Computed values

* La-Ir compound LaIr₂ (Fd-3m, #227): SCAN (remark: doubtful: the average over energy may be far from the value at the Fermi level itself, and can even change the other way) density of electronic states g(E) within roughly 0.4 eV on either side of the Fermi level 0.681 states/eV per atom
* SnSi₃ (tin silicide) (P1, #1): r2SCAN meta-GGA density of electronic states g(E) within roughly 0.4 eV on either side of the Fermi level 0.102 states/eV per atom